crystal & case & functional & remark & result \\
\hline
a-HfO2 with a surface OH coverage of 6.7 per nm² & reaction C6H15Si* + H2O → C6H16OSi + H* at a full inhibitor layer of butyl(dimethylamino)dimethylsilane (bound by SiMe2(nBu)(NMe2) + H* → SiC6H15* + C2H7N; 2.5 per nm²), lateral cell area 1.19 nm², under 10 Pa of gas & transition-state theory on HSE06-D3(BJ)//r2SCAN+rVV10 & r2SCAN+rVV10 missed its lab check on layers' densities and losses; one patch of a glass that a learned potential made; other bonds change too; the loss may only thin the layer; the saddle may be that of another motion; with estimated vibrations & log10 of the net rate per site in s⁻¹, ignoring competing reactions (150 °C) -7.0; log10 of the net rate per site in s⁻¹, ignoring competing reactions (250 °C) -4.1; log10 of the net rate per site in s⁻¹, ignoring competing reactions (350 °C) -2.5; log10 of the net rate per site in s⁻¹, ignoring competing reactions (450 °C) -1.8 \\
bare cubic-phase TaN(100) with a distortion & reaction Ru(EtCp)(dmpd) → Ru(EtCp)* + dmpd* (Ru(EtCp)(dmpd) = (2,4-dimethylpentadienyl)(ethylcyclopentadienyl)ruthenium), lateral cell area 1.54 nm², under 10 Pa of gas & transition-state theory on optB88-vdW//r2SCAN+rVV10 & r2SCAN+rVV10 missed its lab check on sticking probabilities; a higher saddle may lie on the way; a structure isn't fully relaxed; an unconfirmed saddle; crowded by its periodic images; its electronic state is in doubt; the adsorbed molecule has a nearly broken bond; the ideal slab's distortion is peculiar to this cell; with estimated vibrations & log10 of the net rate per site in s⁻¹, ignoring competing reactions (150 °C) -8.4; log10 of the net rate per site in s⁻¹, ignoring competing reactions (250 °C) -4.2; log10 of the net rate per site in s⁻¹, ignoring competing reactions (350 °C) -1.4; log10 of the net rate per site in s⁻¹, ignoring competing reactions (450 °C) 0.6 \\
unpassivated a-Al2O3 slab without adsorbates & reaction [C6H6N]* + HfCl4 → Cl* + [C6H6N]HfCl3 at a full inhibitor layer of aniline (bound by aniline → C6H6N* + H*; 2.7 per nm²), less one molecule per cell,, lateral cell area 1.11 nm², under 10 Pa of gas & transition-state theory on r2SCAN+rVV10 & not checked against measurements; from a constrained structure, not a true saddle; one patch of a glass that a learned potential made; the products lie above the transition state; with estimated vibrations & log10 of the net rate per site in s⁻¹, ignoring competing reactions (150 °C) -6.8; log10 of the net rate per site in s⁻¹, ignoring competing reactions (250 °C) -3.0; log10 of the net rate per site in s⁻¹, ignoring competing reactions (350 °C) -0.6 \\
bare copper(111) & reaction [C3H7O]* + Ru(EtCp)2 → EtCp* + [C3H7O]Ru(EtCp) (Ru(EtCp)2 = bis(ethylcyclopentadienyl)ruthenium) at a full inhibitor layer of isopropanol (bound by iPrOH → C3H7O* + ½ H2; 3.4 per nm²), lateral cell area 1.48 nm², under 10 Pa of gas & transition-state theory on optB88-vdW//r2SCAN+rVV10 & not checked against measurements; a lower path may exist; an inhibitor lifts off the surface, over an unknown barrier; from a constrained structure, not a true saddle; includes a rearrangement of the surface; the products lie above the transition state; the top may be a constrained point on the way into the layer; with estimated vibrations & log10 of the net rate per site in s⁻¹, ignoring competing reactions (150 °C) -24.3; log10 of the net rate per site in s⁻¹, ignoring competing reactions (250 °C) -19.0; log10 of the net rate per site in s⁻¹, ignoring competing reactions (350 °C) -15.4 \\
bare molybdenum(110) & reaction MoO2Cl2 → MoOCl2* + O* at a full inhibitor layer of 1-octanethiol (bound by OctSH → C8H17S* + ½ H2; 5.9 per nm²), less one molecule per cell,, lateral cell area 1.54 nm², under 10 Pa of gas & transition-state theory on optB88-vdW//r2SCAN+rVV10 & not checked against measurements; from a constrained structure, not a true saddle; its electronic state is in doubt; the inhibitors move aside, over an unknown barrier; the reference layer relaxed to a lower form; the top may be a constrained point on the way into the layer; with estimated vibrations & log10 of the net rate per site in s⁻¹, ignoring competing reactions (250 °C) 0.6; log10 of the net rate per site in s⁻¹, ignoring competing reactions (400 °C) 0.4; log10 of the net rate per site in s⁻¹, ignoring competing reactions (550 °C) 0.3 \\
amorphous MoO3 with 4.1 OH per nm² (a model of molybdenum's native oxide) & reaction O-H* + Ru(tmm)(CO)3 → O-Ru(CO)3(tmm·H)* (Ru(tmm)(CO)3 = tricarbonyl(trimethylenemethane)ruthenium) at a full inhibitor layer of butylphosphonic acid (bound by BuPO3H2 + OH* → PC4H10O3* + H2O; 3.4 per nm²), less one molecule per cell,, 1.46 nm² cell, gas at 10 Pa & transition-state theory on optB88-vdW//r2SCAN+rVV10 & not checked against measurements; a structure isn't fully relaxed; from a constrained structure, not a true saddle; one patch of a glass that a learned potential made; the product can fall back, so it assumes a further step that takes 1 s; the reference layer relaxed to a lower form; with estimated vibrations & log10 of the net rate per site in s⁻¹, ignoring competing reactions (150 °C) -22.2; log10 of the net rate per site in s⁻¹, ignoring competing reactions (250 °C) -20.5; log10 of the net rate per site in s⁻¹, ignoring competing reactions (350 °C) -19.3 \\
O-covered TiN(111) (1 ML O in the sites the next N layer would occupy), 1/3 of the O carrying H & reaction O-[C6H11]* + Ru(EtCp)2 → O-Ru(EtCp)* + [C6H11]EtCp (Ru(EtCp)2 = bis(ethylcyclopentadienyl)ruthenium) at a full inhibitor layer of 3-hexyne (bound by hexyne + H* → C6H11*; 3.1 per nm²), lateral cell area 1.62 nm², under 10 Pa of gas & transition-state theory on optB88-vdW//r2SCAN+rVV10 & not checked against measurements; from a constrained structure, not a true saddle; other bonds change too; the final products' energy is unknown; with estimated vibrations & log10 of the net rate per site in s⁻¹, ignoring competing reactions (150 °C) -74.1; log10 of the net rate per site in s⁻¹, ignoring competing reactions (250 °C) -60.1; log10 of the net rate per site in s⁻¹, ignoring competing reactions (350 °C) -50.6 \\
bare ruthenium(0001) & reaction Ru(EtCp)2 → C14H17Ru* + H* (by C-H scission; Ru(EtCp)2 = bis(ethylcyclopentadienyl)ruthenium) at a full inhibitor layer of (dimethylamino)dimethyl(octyl)silane (bound by SiMe2(nOct)(NMe2) → SiC12H28N* + ½ H2; 1.9 per nm²), less one molecule per cell,, lateral cell area 1.57 nm², under 10 Pa of gas & transition-state theory on r2SCAN+rVV10 & not checked against measurements; assumes that the H is carried off; the reference layer relaxed to a lower form; with estimated vibrations & log10 of the net rate per site in s⁻¹, ignoring competing reactions (150 °C) 4.0; log10 of the net rate per site in s⁻¹, ignoring competing reactions (250 °C) 3.8; log10 of the net rate per site in s⁻¹, ignoring competing reactions (350 °C) 3.2 \\